Computed values

Na2Li2TaO4 (C2/m) by PET-OMat-S (machine-learned potential) -> bulk modulus K 62 GPa
RbNaMoF6 (P312) by DFT (PBEsol) -> bulk modulus K 21 GPa
silver gallium diselenide (P4_2/m) by r2SCAN meta-GGA -> bulk modulus K 9 GPa; vs measured: AgGaSe2 (chalcopyrite, I-42d): bulk modulus 65 GPa
Rh6Cu3AlIn2 (C2/m) by PET-OMat-S (machine-learned potential) -> bulk modulus K 171 GPa